crystal & symmetry & theory & G$_H$ [GPa] & Hill Young's modulus E$_H$ [GPa] & stiffness matrix element C11 [GPa] & stiffness matrix element C12 [GPa] & stiffness matrix element C13 [GPa] & stiffness matrix element C33 [GPa] \\
\hline
Sc$_4$HfTaCo$_6$ & #139 & SevenNet-0 (machine-learned potential) & 26.33 & 73.99 & 177.3 & 109.6 & 110.1 & 159.8 \\